Simulation summary

Ti6PdSb (Pm-3, no. 200) was studied in r2SCAN+SOC, where its density of states within about 0.4 eV of the Fermi energy equals 1.064 states/eV per atom.
Within r²SCAN, neutral interstitial Bi (Bi(i)) in Sc2PBi (R3m, no. 160) (calculated in a cell of 28 atoms) is found to have a density of states within about 0.4 eV of the Fermi energy of 0.475 states/eV per atom.
Within r2SCAN+SOC, an Y substitutional on Ca (Y(Ca)) (next to 4 Ca and 12 Pd) in ordered Ba0.25Ca0.75Pd2 (P3m1, no. 156) (sublattice concentration 1/9) is found to have a density of states within about 0.4 eV of the Fermi energy of 0.366 states/eV per atom.
A neutral Ga-on-Ir antisite in Y2Ir3Ga (R-3m) (24-atom cell) was studied in GGA-PBEsol (remark: doubtful: the average over energy may be far from the value at the Fermi level itself, and can even change the other way), where its density of states within about 0.4 eV of the Fermi energy equals 0.570 states/eV per atom.
CrPt2Ni (P4/mmm, no. 123) was studied in GGA-PBEsol, where its density of states within about 0.4 eV of the Fermi energy equals 1.159 states/eV per atom, its spin polarization near the Fermi level equals 62.86 %, its Voigt–Reuss–Hill shear modulus equals 118.9 GPa, its Young's modulus E in the Hill approximation equals 307.0 GPa, its elastic tensor component C11 equals 359.0 GPa and its elastic tensor component C12 equals 194.7 GPa.
Within r2SCAN+rVV10, a Fe substitutional on Rh (Fe(Rh)) in WRh3 (P63/mmc, no. 194) (sublattice concentration 1/18) is found to have a density of states within about 0.4 eV of the Fermi energy of 0.636 states/eV per atom, a spin polarization near the Fermi level of 1.53 %, a cell spin magnetic moment of 2.094 μ_B and a maximum spin magnetic moment on a single atom of 2.502 μ_B.
An Au substitutional on Zn (Au(Zn)) in Mg2Cu3Zn (P63/mmc, no. 194) (sublattice concentration 1/6) was studied in GGA-PBEsol, where its density of states within about 0.4 eV of the Fermi energy equals 0.354 states/eV per atom.
Within GGA-PBEsol, Ru2TaNbC3 (P-1, no. 2) is found to have a density of states within about 0.4 eV of the Fermi energy of 0.397 states/eV per atom and an energy relative to the composition-weighted average of Ru2Ta2C3 and Ru2Nb2C3 in their C2/m forms of -0.771 meV atom⁻¹.
Within DFT-LDA, Ti substituting for Y in YCoSi (P4/nmm) (1 in 8) is found to have a density of states within about 0.4 eV of the Fermi energy of 0.846 states/eV per atom.
Within DFT-LDA, a neutral C interstitial in Co2Pt (I4/mmm) (27-atom cell) is found to have a density of states within about 0.4 eV of the Fermi energy of 1.128 states/eV per atom, a spin polarization near the Fermi level of -37.66 %, a cell spin magnetic moment of 30.13 μ_B and a maximum spin magnetic moment on a single atom of 1.705 μ_B.
Within HSE03, Ba2CaPt7Al2 (C2/m, no. 12) is found to have a density of states within about 0.4 eV of the Fermi energy of 0.314 states/eV per atom.
Hf2ZrNb2S10 (P3m1) was studied in vdW-DF2, where its density of states within about 0.4 eV of the Fermi energy equals 0.332 states/eV per atom.